Computed values

r²SCAN+rVV10 gives K4La3AcSe8 (R-3m) a La–Se nearest-neighbor distance of 3.03 angstrom, an Ac–Se nearest-neighbor distance of 3.10 angstrom and a K–Se nearest-neighbor distance of 3.30 angstrom. DFT-r2SCAN predicts that Y8ZnC4 (C2/m) has an Y–C nearest-neighbor distance of 2.46 angstrom and an Y–Zn nearest-neighbor distance of 3.49 angstrom.